Calculated properties

Within r2SCAN+rVV10 shifted to the HSE06 gap, monoclinic C5H11ClN4O (P21) is found to have an absorption threshold for vertical transitions at α = 1 μm⁻¹ of 5.56 eV, a theoretical absorption onset energy minus bandgap of 0.24 eV, an absorption threshold for vertical transitions at α = 10 μm⁻¹ of 6.56 eV, an α at 589 nm (direct transitions only) of 0.00 per μm and an ideal solar conversion efficiency of a 0.5 micron thick PV cell without phonon-assisted absorption of 0.0 %.
monoclinic Na4V2O7 (C2/m) was studied in r2SCAN shifted to the HSE06 gap, where its absorption threshold for vertical transitions at α = 1 μm⁻¹ equals 5.01 eV, its theoretical absorption onset energy minus bandgap equals 0.09 eV, its absorption threshold for vertical transitions at α = 10 μm⁻¹ equals 5.14 eV, its α at 589 nm (direct transitions only) equals 0.00 per μm and its ideal solar conversion efficiency of a 0.5 micron thick PV cell without phonon-assisted absorption equals 0.0 %.
Within r2SCAN+rVV10 shifted to the HSE06 gap, triclinic C8H6O6Pb (P-1) is found to have an absorption threshold for vertical transitions at α = 1 μm⁻¹ of 3.83 eV, a theoretical absorption onset energy minus bandgap of 0.07 eV, an absorption threshold for vertical transitions at α = 10 μm⁻¹ of 4.18 eV, an α at 589 nm (direct transitions only) of 0.00 per μm and an ideal solar conversion efficiency of a 0.5 micron thick PV cell without phonon-assisted absorption of 0.2 %.
Within r2SCAN+U shifted to the HSE06 gap, orthorhombic CoF3 (C222) is found to have an absorption threshold for vertical transitions at α = 1 μm⁻¹ of 4.04 eV, a theoretical absorption onset energy minus bandgap of 0.15 eV, an absorption threshold for vertical transitions at α = 10 μm⁻¹ of 4.61 eV, an α at 589 nm (direct transitions only) of 0.00 per μm and an ideal solar conversion efficiency of a 0.5 micron thick PV cell without phonon-assisted absorption of 0.0 %.
Within r2SCAN shifted to the HSE06 gap, monoclinic TiGe2O6 (C2/c) is found to have an absorption threshold for vertical transitions at α = 1 μm⁻¹ of 5.33 eV, a theoretical absorption onset energy minus bandgap of 0.20 eV, an absorption threshold for vertical transitions at α = 10 μm⁻¹ of 5.43 eV, an α at 589 nm (direct transitions only) of 0.00 per μm and an ideal solar conversion efficiency of a 0.5 micron thick PV cell without phonon-assisted absorption of 0.0 %.
K2CoF4 (C2/m) was studied in r2SCAN+U shifted to the HSE06 gap, where its absorption threshold for vertical transitions at α = 1 μm⁻¹ equals 6.59 eV, its theoretical absorption onset energy minus bandgap equals 1.56 eV, its absorption threshold for vertical transitions at α = 10 μm⁻¹ equals 7.16 eV, its α at 589 nm (direct transitions only) equals 0.00 per μm and its ideal solar conversion efficiency of a 0.5 micron thick PV cell without phonon-assisted absorption equals 0.0 %.
monoclinic MgBr2·6H2O (C2/m) was studied in r2SCAN+rVV10 shifted to the HSE06 gap, where its absorption threshold for vertical transitions at α = 1 μm⁻¹ equals 5.71 eV, its theoretical absorption onset energy minus bandgap equals 0.09 eV, its absorption threshold for vertical transitions at α = 10 μm⁻¹ equals 6.63 eV, its α at 589 nm (direct transitions only) equals 0.00 per μm and its ideal solar conversion efficiency of a 0.5 micron thick PV cell without phonon-assisted absorption equals 0.0 %.
tetragonal TmOI (P4/nmm) was studied in r2SCAN+rVV10 shifted to the HSE06 gap (remark: 4f levels left out), where its absorption threshold for vertical transitions at α = 1 μm⁻¹ equals 5.03 eV, its theoretical absorption onset energy minus bandgap equals 0.76 eV, its absorption threshold for vertical transitions at α = 10 μm⁻¹ equals 5.30 eV, its α at 589 nm (direct transitions only) equals 0.00 per μm and its ideal solar conversion efficiency of a 0.5 micron thick PV cell without phonon-assisted absorption equals 0.0 %.
Within r2SCAN+U shifted to the HSE06 gap, BaFeP2O7 (P21/c) is found to have an absorption threshold for vertical transitions at α = 1 μm⁻¹ of 4.73 eV, a theoretical absorption onset energy minus bandgap of 0.50 eV, an absorption threshold for vertical transitions at α = 10 μm⁻¹ of 6.91 eV, an α at 589 nm (direct transitions only) of 0.00 per μm and an ideal solar conversion efficiency of a 0.5 micron thick PV cell without phonon-assisted absorption of 0.0 %.
Within r2SCAN shifted to the HSE06 gap, monoclinic Ca7NbSi2N9 (P21/m) is found to have an absorption threshold for vertical transitions at α = 1 μm⁻¹ of 3.18 eV, a theoretical absorption onset energy minus bandgap of 0.01 eV, an absorption threshold for vertical transitions at α = 10 μm⁻¹ of 3.92 eV, an α at 589 nm (direct transitions only) of 0.00 per μm and an ideal solar conversion efficiency of a 0.5 micron thick PV cell without phonon-assisted absorption of 2.9 %.
Within r2SCAN+rVV10 shifted to the HSE06 gap, triclinic C16H22ORu (P-1) is found to have an absorption threshold for vertical transitions at α = 1 μm⁻¹ of 4.51 eV, a theoretical absorption onset energy minus bandgap of 0.00 eV, an absorption threshold for vertical transitions at α = 10 μm⁻¹ of 4.70 eV, an α at 589 nm (direct transitions only) of 0.00 per μm and an ideal solar conversion efficiency of a 0.5 micron thick PV cell without phonon-assisted absorption of 0.0 %.
Within r2SCAN+U shifted to the HSE06 gap, rhombohedral SrCo(SO4)2 (R-3) is found to have an absorption threshold for vertical transitions at α = 1 μm⁻¹ of 5.93 eV, a theoretical absorption onset energy minus bandgap of 0.88 eV, an absorption threshold for vertical transitions at α = 10 μm⁻¹ of 6.10 eV, an α at 589 nm (direct transitions only) of 0.00 per μm and an ideal solar conversion efficiency of a 0.5 micron thick PV cell without phonon-assisted absorption of 0.0 %.
Within r2SCAN shifted to the HSE06 gap, monoclinic Ac(SeO4)Cl (C2/m) is found to have an absorption threshold for vertical transitions at α = 1 μm⁻¹ of 5.40 eV, a theoretical absorption onset energy minus bandgap of 0.46 eV, an absorption threshold for vertical transitions at α = 10 μm⁻¹ of 6.28 eV, an α at 589 nm (direct transitions only) of 0.00 per μm and an ideal solar conversion efficiency of a 0.5 micron thick PV cell without phonon-assisted absorption of 0.0 %.
Within r2SCAN shifted to the HSE06 gap + SOC, SrN2I2 (C2/m) is found to have an absorption threshold for vertical transitions at α = 1 μm⁻¹ of 5.37 eV, a theoretical absorption onset energy minus bandgap of 0.52 eV, an absorption threshold for vertical transitions at α = 10 μm⁻¹ of 5.41 eV, an α at 589 nm (direct transitions only) of 0.00 per μm and an ideal solar conversion efficiency of a 0.5 micron thick PV cell without phonon-assisted absorption of 0.0 %.
Within r2SCAN+rVV10 shifted to the HSE06 gap, monoclinic C2H4N6O2 (C2/c) is found to have an absorption threshold for vertical transitions at α = 1 μm⁻¹ of 2.85 eV, a theoretical absorption onset energy minus bandgap of 0.05 eV, an absorption threshold for vertical transitions at α = 10 μm⁻¹ of 2.95 eV, an α at 589 nm (direct transitions only) of 0.00 per μm and an ideal solar conversion efficiency of a 0.5 micron thick PV cell without phonon-assisted absorption of 6.1 %.
Within r2SCAN+rVV10 shifted to the HSE06 gap, triclinic (XeF2)(N2O4) (P-1) is found to have an absorption threshold for vertical transitions at α = 1 μm⁻¹ of 4.40 eV, a theoretical absorption onset energy minus bandgap of 0.42 eV, an absorption threshold for vertical transitions at α = 10 μm⁻¹ of 4.83 eV, an α at 589 nm (direct transitions only) of 0.00 per μm and an ideal solar conversion efficiency of a 0.5 micron thick PV cell without phonon-assisted absorption of 0.0 %.